hafnon (hafnium orthosilicate), $\mathrm{Va_{O}}$–$\mathrm{Va_{O}}$ pair, net charge -2 e by r²SCAN (remark: such values missed their lab check, which had only other elements; the frozen core may make Hf's shifts 10 to 20% too large) → initial-state Hf 4f binding-energy shift from the perfect crystal (one atom 1.3 Å from the defect's centre) -1.94 eV, initial-state Hf 4f binding-energy shift from the perfect crystal (one atom 2.8 Å from the defect's centre) -0.41 eV, initial-state Hf 4f binding-energy shift from the perfect crystal (one atom 3.5 Å from the defect's centre) -1.29 eV
baddeleyite-type hafnium dioxide, $\mathrm{Ba_{Hf}}$–$\mathrm{S_{O}}$ pair, defect charge -2, O site with CN = 3, host d(O–Hf) = 2.04–2.14 Å by r²SCAN (remark: such values missed their lab check, which had only other elements; the frozen core may make Hf's shifts 10 to 20% too large) → initial-state Hf 4f binding-energy shift from the perfect crystal (one atom 2.7 Å from the defect's centre) -0.50 eV, initial-state Hf 4f binding-energy shift from the perfect crystal (one atom 2.8 Å from the defect's centre) -0.47 eV, initial-state Hf 4f binding-energy shift from the perfect crystal (one atom 4.0 Å from the defect's centre) -0.36 eV